With r2SCAN with HSE06 band edges, we obtain for an iridium atom occupying a tungsten lattice site in monoclinic tungstia (WO$_{3}$) [P2$_{1}$/c] a zero-phonon energy for hole capture at a centre of charge -1 of 1.72 eV, a lattice relaxation energy for hole capture by the -1 charge state of 0.51 eV, an average phonon energy for hole capture in charge state -1 of 89 meV, a lower limit of the Huang-Rhys parameter for hole capture at q = -1 of 5.7, a classical barrier for nonradiative hole capture in charge state -1 of 0.71 eV and a free-to-bound emission linewidth at 300 K (hole capture in charge state -1) of 0.52 eV.
With BEEF-vdW on rescaled rev-vdW-DF2 geometries, we obtain for outward diffusion of H at the Si-terminated hexagonal MoSi$_{2}$(10$\bar{1}$1) surface (the most weakly bound atom of an adsorbed layer of 9.8 H atoms/nm² (7 per cell), with the others left on the surface, from its most stable site up to 2.15 Å deep to that on the surface) (remark: not checked against measurements) an overall activation energy (no ZPE) of 0.12 eV.
With PBEsol at r2SCAN's lattice, we obtain for Mg on C's site next to O on C's site in C [Fd-3m] (charge 0, C1 but nearly Cs symmetry) (remark: the ground state's spin is unsure) an interatomic distance d_O–C from the defect O, averaged over 2 adjacent C atoms of 1.426 Å.
Calculations on an interstitial O$_{2}$ molecule in a-InZnO with In:Zn = 1:3 (at a site beside a void where it rests at charge 0 as a triplet O2 molecule, with O bonded to Zn at 2.45 Å, In at 2.46 Å, and O bonded to Zn at 2.34 Å) with r2SCAN (remark: a learned potential made the glass; not checked against measurements, and a related check on crystals missed; one site in one model; in a larger cell the conduction band may take its electrons) yield a (1−/2−) level's depth below the conduction band minimum of 0.08 eV.
With LDA, we obtain for polar Pca2₁ Hf$_{0.5}$Zr$_{0.5}$O$_{2}$ containing Ag on 6.25% of cation sites together with compensating O-site vacancies on 4.69% of O sites (stress-free, one quasi-random Hf15Zr15Ag2O61 cell) (remark: not checked against measurements) an a-axis length of 5.169 Å, a cell parameter b of 5.003 Å and a c-axis lattice constant of 5.052 Å.
With PBEsol on HSE06 geometries, we obtain for a niobium–vacancy defect pair (Nb$_{Hf}$–V$_{O}$) in monoclinic hafnium(IV) oxide [P2$_{1}$/c] (charge -3, spin 1, on the O site with 3 Hf at a mean 2.08 Å, about C1 symmetry, nucleus: O with 3 Hf at 2.04 to 2.24 Å and 1 Nb at 2.23 Å, 2.23 Å from the atom with the most spin) (remark: the ground state is unsure) a Fermi contact hyperfine coupling a$_{iso}$ of ¹⁷O of 0.39 MHz, an anisotropic ¹⁷O hyperfine coupling constant b (A∥ = a + 2b) of -2.48 MHz, an oxygen-17 quadrupole coupling constant (QCC) of -1.35 MHz and a Voronoi atomic spin population ρ of 0.083 electrons.
Calculations on an antimony–zinc defect pair (Sb$_{Sn}$–Zn$_{Sn}$) in tetragonal rutile tin(IV) oxide (in its lowest form at each charge) with HSE06 (remark: the supercell may bias an open shell's anisotropy; not checked against measurements) yield a lowest principal value of the force dipole tensor at defect charge q = 0 (positive when it dilates the crystal) of -5.3 eV, a second-largest principal component of the elastic dipole tensor for charge state 0 (positive if the defect expands the lattice) of -3.1 eV and a largest eigenvalue of the defect force-dipole tensor at charge 0 (positive when the defect expands the lattice) of 4.0 eV.
With PBEsol ΔSCF on r2SCAN+rVV10 geometries, we obtain for an O atom (in C4H11O3Si; bonded to C and Si; accepting an H bond from O) of the adsorbed product of the step O-Si(OEt)3* + H2O → O-Si(OH)(OEt)2* + EtOH (earlier: Si(OEt)4 binds at O-H and loses OEt as EtOH) on am-InGaZnO$_{4}$ with a surface OH concentration of 6.9 per nm² (coverage 0.86 per nm²) (remark: not checked against measurements; one small patch, and a learned potential made the glass; the surface is metastable, as it has a lower form; the product may have lower forms) an O 1s BE shift from O bonded to C and Si in TEOS vapor of -0.85 eV.
Calculations on H2 adsorbed on Si-terminated Mo3Si(110) precovered with 8.9 Cl per nm² (1.35 nm² cell) with rev-vdW-DF2 (remark: this method missed its lab check on clean surfaces; it binds differently on the clean surface) yield a ΔΔE_ads vs. clean surface (positive = weaker binding) of 0.32 eV.
Calculations on an In atom (bonded to 5 O; to 6 O without the defect; 2.99 Å from the defect) at interstitial H (charge -1; as a hydroxyl; nearest metals Zn at 2.3 Å, In at 2.5 Å, Zn at 2.5 Å, In at 2.7 Å and In at 3.0 Å) in amorphous indium gallium zinc oxide with an atomic ratio of In:Ga:Zn = 3:1:1 with LAK on r2SCAN geometries (remark: such values missed their lab check, which had only other elements; a learned potential made the glass; metals trap two of the electrons, and in HSE06 such forms are almost never as stable as charge +1) yield a C_Q(¹¹⁵In) of 186 MHz.
Calculations on an In atom (bonded to 5 O; 2.55 Å from the defect) at interstitial H (charge +1; as a hydroxyl; nearest metals In at 2.4 Å, In at 2.6 Å, In at 2.6 Å, In at 2.8 Å and In at 2.9 Å) in non-crystalline In-Ga oxide of metal composition In:Ga = 3:1 with r2SCAN (remark: such values missed their lab check, which had only other elements; a learned potential made the glass) yield a C_Q(¹¹⁵In) of -197 MHz and an EFG asymmetry parameter η of 0.47.
Calculations on Janus monolayer TaOFCl of NbOI$_{2}$ type with F on top and Cl on the bottom (relaxed from a polar start) with r2SCAN (remark: not checked against measurements; it has no polar well) yield an absolute VBM position (referenced to the vacuum above) of -6.316 eV and an energy of the conduction band bottom with the top-side vacuum level set to zero of -5.456 eV.